With GW (G0W0 from LDA), we obtain for cubic indium monophosphide (space group F-43m) ([110] axis strained uniaxially by -2%) a calculated smallest direct gap of 0.949 eV. In experiments on unstrained InP (F-43m), the band gap is 1.35 eV (300 K).